Calculated properties

DFT (r2SCAN) run on Ni3CuO (Pm-3m), neutral O vacancy, 40-atom cell, from the pure elements (remark: doubtful) finished: E_form = 1.4 eV